First-principles data

am-InGaZnO4, O atom (of a hydroxyl; neighbours Zn at 2.00 Å (which has 4 O), In at 2.17 Å (3 O); H at 0.976 Å; 0.98 Å from the defect) at interstitial H (charge -1; as a hydroxyl; nearest metals In at 2.6 Å, Zn at 2.6 Å, Ga at 2.7 Å, Ga at 2.8 Å and In at 3.0 Å); LAK ΔSCF on r2SCAN geometries (remark: a learned potential made the glass; metals trap two of the electrons, and in HSE06 such forms are almost never as stable as charge +1; includes a lasting rearrangement of the glass; without the cell's charged background, about 0.2 eV higher per unit of positive charge); O 1s core-level binding energy shift relative to the O average in the defect-free film 0.42 eV